Crystal; Case; Method; Remark; Result
Al2O3 on GaAs(001) with As termination; "As atom (bonded to 1 As at 2.48 Å, 2 Ga at 2.49 to 2.57 Å and 1 Al at 2.72 Å; 2.5 Å from the defect's centre; 0.9 Å into the GaAs from the interface) at an As dangling bond (backed by two Ga and one Al) (charge +1; 1.0 Å into the GaAs from the interface) in a stack"; r²SCAN ΔSCF on HSE06 geometries; "atoms' shifts narrowly missed their lab check; one small model of the interface"; core-level As 3d binding-energy shift (relative to the same atom without the defect) 1.27 eV
4H-SiC; As(Si)-Cl(C), 4H polytype, charge 0, on the Si site with 4 C at 1.89 to 1.90 Å and the C site with 4 Si at 1.88 to 1.90 Å, atom: As with 3 C at 1.91 to 1.92 Å and 3 Si at 2.52 Å, part of the defect; HSE06 ΔSCF on r²SCAN geometries; such values missed their lab check; core-level As 3d binding-energy shift (relative to As on Si's site at charge +1) -1.81 eV